zircon-type HfSiO$_{4}$, ($\mathrm{P_{Si}}$–$\mathrm{Vac_{O}}$) defect complex, charge -3, atom: P with 1 O at 1.71 Å and 2 Hf at 2.42 to 2.56 Å, part of the defect by HSE06 ΔSCF on r2SCAN geometries (remark: such values missed their lab check, which had only other elements) → P 2p core-level shift with respect to P_Si in the +1 charge state -7.87 eV
Ge-I, ($\mathrm{P_{Ge}}$–$\mathrm{Sb_{Ge}}$) defect complex, at the measured lattice, charge 0, atom: P with 3 Ge at 2.34 to 2.35 Å, part of the defect by r2SCAN ΔSCF (remark: such values missed their lab check, which had only other elements; one k-point can split like atoms by about 0.3 eV) → P 2p core-level shift with respect to P_Ge in the +1 charge state -1.44 eV, P 2p initial-state CLS vs. P_Ge (q = +1) -1.39 eV, core-hole screening contribution to the P 2p binding-energy shift with respect to substitutional P_Ge with charge +1 -0.05 eV
beta-Si$_{3}$N$_{4}$, ($\mathrm{Hf_{Si}}$–$\mathrm{P_{Si}}$) defect complex, charge -1, atom: P with 3 N at 1.62 to 1.71 Å and 2 Si at 2.47 Å, part of the defect by r2SCAN ΔSCF (remark: such values missed their lab check, which had only other elements) → P 2p core-level shift with respect to P_Si in the +1 charge state -3.76 eV, P 2p initial-state CLS vs. P_Si (q = +1) -3.54 eV, core-hole screening contribution to the P 2p binding-energy shift with respect to substitutional P_Si with charge +1 -0.22 eV
zinc-blende InP (F-43m), Be on In's site next to Mg on In's site, charge 0, atom: P with 1 Be at 2.21 Å, 1 P at 2.26 Å and 2 In at 2.62 Å, 2.2 Å from the defect by r2SCAN ΔSCF (remark: such values missed their lab check, which had only other elements; one k-point can split like atoms by about 0.3 eV) → P 2p core-level binding energy shift from the defect-free crystal 0.46 eV, initial-state P 2p binding-energy shift with respect to the pristine crystal 0.39 eV, screening contribution to the P 2p binding-energy shift with respect to the pristine crystal 0.07 eV
Al$_{2}$O$_{3}$ on the In-terminated (001) face of InP, P atom (bonded to 4 In at 2.60 to 2.69 Å; 2.6 Å from the defect's centre; 1.6 Å into the InP from the interface) at an In dangling bond (backed by two P and one O) (charge +1; 0.6 Å into the InP from the interface) in a stack by r2SCAN ΔSCF on HSE06 geometries (remark: atoms' shifts narrowly missed their lab check; one small model of the interface; the defect has rebonded away from its first site) → P 2p core-level shift relative to the mean binding energy inside defect-free InP 0.58 eV
zincblende GaP (F$\bar{4}$3m, #216), $\mathrm{Ru_{Ga}}$, charge +1, atom: P with 1 Ru at 2.27 Å and 3 Ga at 2.41 Å, 2.3 Å from the defect by HSE06 ΔSCF on r2SCAN geometries (remark: such values missed their lab check, which had only other elements; one k-point can split like atoms by about 0.3 eV) → P 2p core-level binding energy shift from the defect-free crystal 0.58 eV
4H-SiC, ($\mathrm{Al_{Si}}$–$\mathrm{P_{Si}}$) defect complex, 4H polytype, charge 0, on the Si site with 4 C at 1.88 to 1.89 Å, atom: P with 4 C at 1.77 to 1.83 Å, part of the defect by PBEsol ΔSCF on r2SCAN geometries (remark: such values missed their lab check, which had only other elements) → P 2p core-level shift with respect to P_Si in the +1 charge state -0.48 eV